We ran PBEsol on B2 osmium monosilicide and found that its cell parameter a is 2.934 angstrom, its density ρ is 14.36 g/cc and its mean NN distance is 2.541 angstrom. In experiments on it, a = 2.963 Å (CsCl type) and the density is 13.98 g/cm³ (CsCl type). We ran PBE+U on monoclinic Hf2ZrSiO8 (P2, no. 3) (fixed Hf2ZrTiO8 cell) and found that its average electron effective mass is 1.06 m0. When tetragonal ZrNb2 (I4/mmm, no. 139) is calculated with PET-OMat-S (machine-learned potential), the average volume per atom is 19.9 Å³/atom. We ran PBEsol+D3(BJ) on Li3SbO4 (P-43m) and found that its min. optical phonon freq. at Γ (imag. as negative) is -161.2 cm⁻¹. When cubic SnO (tin(II) oxide) (F-43m, no. 216) is calculated with rev-vdW-DF2, the heat of formation is -0.97 eV/atom. Experiment gives SnO (P4/nmm) a formation enthalpy of -68.4 kcal/mol (single crystal, 298 K). When SrSnNbTiO6 (F-43m) is calculated with r2SCAN+rVV10, the near-Fermi-level density of states (DOS, window half-width ≈ 0.2 eV) is 0.262 states/eV per atom. We ran MACE-MPA-0 (machine-learned potential) on monoclinic ZrTiGe4O12 (C2, no. 5) and found that its heat of formation is -2.31 eV/atom. We ran AM05 on tetragonal WReO6 (P4/mmm, no. 123) and found that its near-Fermi-level density of states (DOS, window half-width ≈ 0.2 eV) is 0.162 states/eV per atom. We ran PBE+D3 on trigonal Bi2Te (P-3m1, no. 164) (remark: doubtful) and found that its near-Fermi-level density of states (DOS, window half-width ≈ 0.4 eV) is 0.546 states/eV per atom. We ran PET-OMat-S (machine-learned potential) on orthorhombic RuCuCo (Imm2, no. 44) and found that its min. optical phonon freq. at Γ (imag. as negative) is 165.2 cm⁻¹. We ran PBEsol on monoclinic Ga2AlInAsBi3 (Cm, no. 8) ([010] axis strained by +2%, remaining dimensions unchanged) and found that its E(ε) − E(0) is 2.693 meV/atom and its uniaxial normal stress (compression negative) is 1.407 GPa. We ran r²SCAN on cubic BaTiO3 (barium metatitanate) (Pm-3m, no. 221) (fixed PbTiO3 cell) and found that its bulk modulus is 229 GPa. Experimentally, unstrained BaTiO3 (cubic perovskite, Pm-3m) has a bulk modulus of 200 GPa.